BAl3SbAs3 [P3m1, No. 156] was studied in PBEsol, where its E_f equals 0.0 eV atom⁻¹.
Within LDA, the calcium cadmium zinc selenide CaCdZn5Se7 [R3m, No. 160] (remark: doubtful: it includes the strain energy of another functional's geometry) is found to have an E_f of -0.8 eV atom⁻¹.
Within SCAN, Sc6Al2NO [Fm-3m, No. 225] is found to have an E_f of -1.4 eV atom⁻¹.
GaAl2PAs2 [I-4m2, No. 119] was studied in PET-MAD-S 1.6 (machine-learned potential), where its E_f equals -0.6 eV atom⁻¹.